Calculated properties

Y3Ru2Au (#123), cadmium substitutional on gold (Cd_Au), 1 in every 4 substituted
functional: HSE06
density of electronic states g(E) within roughly 0.4 eV on either side of the Fermi level: 0.433 states/eV per atom

Mn4ZnN3 (#194)
functional: LDA
density of electronic states g(E) within roughly 0.4 eV on either side of the Fermi level: 0.656 states/eV per atom
degree of spin polarisation around EF: 7.55 %
maximum local spin moment: 3.127 μ_B

Y5Se5S2 (#12)
functional: HSE06
density of electronic states g(E) within roughly 0.4 eV on either side of the Fermi level: 0.140 states/eV per atom

TiCu2Al (#225), gallium substitutional on titanium (Ga_Ti), doped with 25% gallium
functional: r2SCAN-L
density of electronic states g(E) within roughly 0.4 eV on either side of the Fermi level: 0.433 states/eV per atom

FeCo5Ga6 (#12), cadmium substitutional on gallium (Cd_Ga) (next to 6 Co and 2 Fe), 1 in every 12 substituted
functional: WC
density of electronic states g(E) within roughly 0.4 eV on either side of the Fermi level: 0.607 states/eV per atom

MnNi6Cd (#123)
functional: MGGAC
density of electronic states g(E) within roughly 0.4 eV on either side of the Fermi level: 0.690 states/eV per atom
degree of spin polarisation around EF: -49.06 %
maximum local spin moment: 3.696 μ_B

BaAlP2O8 (#164), tellurium substitutional on phosphorus (Te_P), doped with 25% tellurium
functional: HSE06
density of electronic states g(E) within roughly 0.4 eV on either side of the Fermi level: 0.327 states/eV per atom

Fe2Pt (#62), neutral boron interstitial defect (B_i), 24 atoms/cell
functional: r2SCAN+rVV10
density of electronic states g(E) within roughly 0.4 eV on either side of the Fermi level: 0.650 states/eV per atom
degree of spin polarisation around EF: -57.45 %
M_tot per cell: 49.02 μ_B
maximum local spin moment: 3.143 μ_B

La4PoTe3 (#221)
functional: optB88-vdW
density of electronic states g(E) within roughly 0.4 eV on either side of the Fermi level: 0.791 states/eV per atom

Ni2SnSb (#59), aluminum substitutional on antimony (Al_Sb), 1 in every 8 substituted
functional: vdW-DF2
density of electronic states g(E) within roughly 0.4 eV on either side of the Fermi level: 0.485 states/eV per atom

Sc4BiS2 (#11)
functional: TM
density of electronic states g(E) within roughly 0.4 eV on either side of the Fermi level: 0.581 states/eV per atom

Ca2PtPdSn4 (#38)
functional: HISS
density of electronic states g(E) within roughly 0.4 eV on either side of the Fermi level: 0.264 states/eV per atom

Sc6PtSn2 (P31m), Sb substituting for Sn, 1 in 12
functional: PBEsol
density of electronic states g(E) within roughly 0.4 eV on either side of the Fermi level: 1.244 states/eV per atom

Ti5TaIr2 (#115)
functional: HSE12
density of electronic states g(E) within roughly 0.4 eV on either side of the Fermi level: 0.572 states/eV per atom

Pd2AuBi4 (#166)
functional: r2SCAN+D3(BJ)
density of electronic states g(E) within roughly 0.4 eV on either side of the Fermi level: 0.390 states/eV per atom

Ag7Al3 (#2), lead substitutional on aluminum (Pb_Al) (next to 12 Ag), 1 in every 9 substituted
functional: PBEsol
density of electronic states g(E) within roughly 0.4 eV on either side of the Fermi level: 0.267 states/eV per atom

ZrWMo2S8 (#156), iron substitutional on molybdenum (Fe_Mo) (site 2 of 2), 1 in every 8 substituted
functional: r2SCAN
density of electronic states g(E) within roughly 0.4 eV on either side of the Fermi level: 0.193 states/eV per atom
degree of spin polarisation around EF: 32.31 %
M_tot per cell: 2.123 μ_B
maximum local spin moment: 2.683 μ_B

Ti3Co (#63), neutral oxygen interstitial defect (O_i), 24 atoms/cell
functional: GAM
density of electronic states g(E) within roughly 0.4 eV on either side of the Fermi level: 1.262 states/eV per atom

Y4CTe2 (P-1), B substituting for C, 1 in 5
functional: HSE06
density of electronic states g(E) within roughly 0.4 eV on either side of the Fermi level: 0.489 states/eV per atom

Sc2Co12P7 (P-6)
functional: PBEsol
remark: doubtful: the average over energy may be far from the value at the Fermi level itself, and can even change the other way
density of electronic states g(E) within roughly 0.4 eV on either side of the Fermi level: 0.692 states/eV per atom
degree of spin polarisation around EF: -6.69 %

anti-ThCr2Si2-type La2BiO2, gallium substitutional on bismuth (Ga_Bi), 1 in every 5 substituted
functional: PBEsol
density of electronic states g(E) within roughly 0.4 eV on either side of the Fermi level: 0.293 states/eV per atom

Ba2Au4Zn3Ga (#115), neutral hydrogen interstitial defect (H_i), 30 atoms/cell
functional: PBEsol
density of electronic states g(E) within roughly 0.4 eV on either side of the Fermi level: 0.446 states/eV per atom

La2Pt3Sn (#194)
functional: r2SCAN+SOC
density of electronic states g(E) within roughly 0.4 eV on either side of the Fermi level: 0.656 states/eV per atom

MnPd2Ga (#123)
functional: r2SCAN
density of electronic states g(E) within roughly 0.4 eV on either side of the Fermi level: 0.444 states/eV per atom
degree of spin polarisation around EF: -30.72 %
maximum local spin moment: 4.239 μ_B

V3Ag2SbS6 (#157), phosphorus substitutional on sulfur (P_S) (3-fold site), 1 in every 18 substituted
functional: HSEsol
density of electronic states g(E) within roughly 0.4 eV on either side of the Fermi level: 0.413 states/eV per atom

FeAl5Cd (#40)
functional: PBEsol
density of electronic states g(E) within roughly 0.4 eV on either side of the Fermi level: 0.342 states/eV per atom
excess enthalpy over a mechanical mixture of Cmcm FeAl6 and Cmcm FeCd6: 45.20 meV per atom

MnFe4B2P (Fmmm), Re substituting for Mn, 1 in 4
functional: HISS
density of electronic states g(E) within roughly 0.4 eV on either side of the Fermi level: 0.266 states/eV per atom
degree of spin polarisation around EF: -11.02 %
M_tot per cell: 48.75 μ_B
maximum local spin moment: 3.272 μ_B

Mg3Y4Ru2 (#10)
functional: HSE06
density of electronic states g(E) within roughly 0.4 eV on either side of the Fermi level: 0.606 states/eV per atom

La2Pd2Bi (P4/mbm), neutral Bi-on-Pd antisite, 30-atom cell
functional: mBEEF
density of electronic states g(E) within roughly 0.4 eV on either side of the Fermi level: 0.566 states/eV per atom

AuCu4 (#12), neutral gold vacancy (V_Au), 30 atoms/cell
functional: PBEsol
remark: doubtful: it relaxed to a cell whose proportions differ from the given one's by over 8%
density of electronic states g(E) within roughly 0.4 eV on either side of the Fermi level: 0.298 states/eV per atom

La2Au6Al (#164), neutral native gold interstitial (Au_i), 27 atoms/cell
functional: PBEsol
density of electronic states g(E) within roughly 0.4 eV on either side of the Fermi level: 0.487 states/eV per atom

TaNb2Si6 (C222), Ga substituting for Si (next to 2 Nb, 9 Si and 3 Ta), 1 in 24
functional: HSE06
density of electronic states g(E) within roughly 0.4 eV on either side of the Fermi level: 0.243 states/eV per atom